Formula; System; Theory; Remark; net Mo atom uptake per ALD cycle at 100 °C [atoms/nm²]; net Mo atom uptake per ALD cycle at 200 °C [atoms/nm²]; net Mo atom uptake per ALD cycle at 300 °C [atoms/nm²]; net Mo atom uptake per ALD cycle at 400 °C [atoms/nm²]
MoCp(CO)2(NO)/NH3/H2 thermal ALD process for Mo on Mo(110); doses: 10 Pa for 2 s then 100 Pa for 10 s then 100 Pa for 10 s, with 5 s purges; a mean-field microkinetic model on optB88-vdW//rev-vdW-DF2 (worse than guessing on published processes); "this model missed its lab check; the model has no sink for the precursor's carbon, so any that stays limits growth; no growth of Mo, with solid C favoured; that may be false, as this functional puts deposition too far uphill"; 0.00; 0.00; 0.00; 0.076